According to r2SCAN+rVV10, one Ar atom on free-standing monolayer 1H-WS2 with a vacancy of one W and three of its S neighbours (cut from the upper face) (at the transition state for passing through) (remark: the defect has reconstructed, with an atom moved to another site) has a pore widening as mean in-plane displacement of the nearest W atoms away from the guest of 0.10 angstrom, a maximum atomic displacement in the sheet of 1.45 angstrom, a host-sheet strain energy E$_{strain}$ of 2.47 eV and a M$_{tot}$ (spin) of 0.00 μB.